First-principles data

amorphous gallium-zinc oxide (1:2 Ga:Zn), O atom (bonded to 1 Ga and 3 Zn; 3.38 Å from the defect) at an O vacancy (charge +2; the missing O was bonded to 4 Zn; nearest metals Zn at 1.9 Å, Zn at 2.1 Å, Zn at 2.4 Å, Zn at 3.0 Å and Zn at 3.3 Å)
functional: r2SCAN
remark: not checked against measurements; a learned potential made the glass; without the cell's charged background, about 0.2 eV higher per unit of positive charge; with the core hole its sign may differ
initial-state O 1s binding-energy shift (relative to its element's mean in the defect-free film): 0.38 eV
initial-state O 1s binding-energy shift (relative to the same atom without the defect): -0.04 eV

TiTaN2 (I41/amd), Re migration by the interstitial mechanism, an ordered alloy
functional: RPBE on r2SCAN geometries
remark: not checked against measurements
migration barrier (along [100]): 1.30 eV
migration barrier (in all three dimensions): 1.44 eV
solution energy at the highest saddle (against bulk Re): 9.94 eV